Calculated properties

| crystal | symmetry | system | method | remark | result |
|---|---|---|---|---|---|
| single Mg adatom on TiN(111) with 1 ML of O occupying the sites of the next N layer | - | - | transition-state theory on RPBE with r2SCAN+rVV10's prefactor | the same calculation in r2SCAN+rVV10 missed its lab check on barriers; an idealized termination | rate per path of hopping in the easiest direction (25 °C) 1700 s⁻¹; rate per path of hopping in the easiest direction (100 °C) 160000 s⁻¹; rate per path of hopping in the easiest direction (250 °C) 3e+07 s⁻¹; rate per path of hopping in the easiest direction (400 °C) 5.5e+08 s⁻¹ |
| Si on Hf's site near the interface of monoclinic HfO2(001) on amorphous SiO2 | - | 5.8 Å from interface 1 on the m-HfO2 side, 7-fold O-coordinated site | HSE06 | one site in one model; its depth differs with its charge | net spin moment (charge state +1) 1 μB; length of the Si atom's shortest bond, to O (charge state +1) 1.618 Å; intrinsic atomic orbital (IAO) charge of the Si atom (charge state +1) 1.72 e; largest Hirshfeld spin of one atom, on O (charge state +1) 0.70 μB |
| bilayer of GaSe-type GaInS2 (S-Ga-In-S from the bottom) on GaSe-type GaInS2 (S-In-Ga-S from the bottom) with its upper layer shifted 1/6 of the cell's long diagonal from AbbA AccA stacking | - | sites lettered from the bottom, anions in capitals, AbbA BaaB is at 1/3 | r2SCAN+rVV10 | not checked against measurements | energy relative to AbbA BaaB stacking 47.85 meV per unit cell; interlayer spacing between the facing atomic planes 3.525 Å |
| near-interface N_O in an a-SiO2/a-InGaZnO4 stack | - | distance to interface 1 = 0.3 Å, in a-SiO2, nearest neighbors 1 × In, 1 × Si, 1 × Zn | HSE06 | one site in one model; a metastable level; a nearby site is lower; a lower state of another sort isn't counted; includes a wider rearrangement of the stack; not converged with the cell's size; an unsure charge correction; its depth differs with its charge; this method missed its lab check; includes rebonding | vertical level above valence band of amorphous InGaZnO4 (charge +4 to +5) 0.19 eV; relaxation energy after the vertical transition (charge +4 to +5) 2.10 eV; mass-weighted displacement ΔQ between the charge states (+5/+4) 7.1 amu^½ Å |
| F migration along the Σ9 (221)[1-10] symmetric tilt GB of bcc W | - | - | RPBE | the same calculation in r2SCAN missed its lab check; may depend on the cell's width | migration barrier of the pair of substitutional F and a vacancy on W sites (along [1-10]) 1.26 eV; migration barrier of the pair of substitutional F and a vacancy on W sites (along [11-4]) 1.99 eV; migration barrier of the interstitial F (along [1-10]) 1.40 eV; migration barrier of the interstitial F (along [11-4]) 1.55 eV |
| rutile GeO2 | P42/mnm | Al on Ge's site next to a vacancy of O, charge 0, spin 1/2, about C2v symmetry, nucleus: Ge with 6 O at 1.87 to 1.91 Å, 3.42 Å from the atom with the most spin, mean of 4 alike | HSE06 | this charge is never the stable one; the isotropic part lacks core polarization | principal ⁷³Ge hyperfine value (smallest in size) -12.0 MHz; principal ⁷³Ge hyperfine value (middle in size) -12.0 MHz; principal ⁷³Ge hyperfine value (largest in size) -12.9 MHz |
| reaction Al(C2H5)(Cp)* → Al(Cp)* + C2H5* on Al/Ru-terminated RuAl(110) | - | - | RPBE//rev-vdW-DF2 | an adsorbate's ring lies on the surface, and has nearly left its metal | activation barrier from the adsorbed reactant 0.77 eV |
| amorphous WO3 | - | one H2 molecule | r2SCAN+rVV10 | not checked against measurements; a learned potential made the glass; its cells are open ones, with large voids; in some cells a structure isn't fully relaxed | solution energy at the lowest site (from the free gas, negative if bound, median over 3 cells) -0.13 eV; solution energy at the lowest site with zero-point energy (from the free gas, negative if bound, median over 3 cells) -0.06 eV |
| (112)[1-10] symmetric tilt grain boundary in C11b WSi2 | - | strained perpendicular to the boundary plane at 0 K, in-plane lattice constants frozen, 42-site cell, smallest lateral dimension 4.5 Å, interboundary distance 14 Å, ENCUT 450 eV, strain from the clean-bicrystal length | r²SCAN | not fully relaxed | radius of the largest void, to the nearest nucleus (at 12% strain) 2.6 Å; largest lateral slip between neighbouring atoms (at 12% strain) 0.4 Å |
| elementary step *CH3CH(CH3)NCH → *CH3C(CH3)NCH + *H on the Ni/Si-terminated (010) facet of NiSi in the cell setting with b < a < c | - | - | harmonic transition-state theory on r2SCAN+rVV10//rev-vdW-DF2 | the same calculation in rev-vdW-DF2 missed its lab check on barriers | log10 of the forward rate constant in s⁻¹ (200 °C) 9.1; log10 of the forward rate constant in s⁻¹ (300 °C) 9.6; log10 of the forward rate constant in s⁻¹ (400 °C) 10.0; log10 of the backward rate constant in s⁻¹ (300 °C, per site at unit coverages) 8.6 |
| cubic Y2O3 | Ia-3 | N_O-F_O, charge -1, spin 1/2, about C1 symmetry, nucleus: Y with 5 O at 2.23 to 2.36 Å and 1 F at 2.32 Å, with the most spin | r2SCAN on HSE06 geometries | hardly checked against measurements for such a metal; this charge is never the stable one; the orbital term is left out, and may be large; the isotropic part lacks core polarization | isotropic ⁸⁹Y hyperfine coupling a -31.4 MHz; axial ⁸⁹Y hyperfine coupling b (A∥ = a + 2b) -3.50 MHz |
| amorphous indium zinc oxide with an atomic In:Zn ratio of 1:3 | - | Zn atom (neighbours O at 1.93, 1.98, 2.02 and 2.04 Å; nearest metal Zn at 2.91 Å; 2.23 Å from the defect) at interstitial H (charge +1; as a hydroxyl; nearest metals Zn at 2.2 Å, Zn at 2.5 Å, In at 2.7 Å, In at 2.8 Å and Zn at 2.8 Å) | r²SCAN | not checked against measurements; a learned potential made the glass; without the cell's charged background, about 0.2 eV higher per unit of positive charge; with the core hole its sign may differ | initial-state Zn 1s binding-energy shift (relative to its element's mean in the defect-free film) 0.29 eV; initial-state Zn 1s binding-energy shift (relative to the same atom without the defect) 0.30 eV |